Computed values

Compound & System & Functional & Remark & Ionisation energy I from bulk E$_{v}$ (mean of top and bottom faces) [eV] \\
\hline
m-ZrO$_{2}$ (100) slab in vacuum (P21/c, 2 cation layers) & bare surfaces & HSE06 on r²SCAN+rVV10 geometries & this method missed its lab check; the k-mesh can miss a band edge & 8.25 \\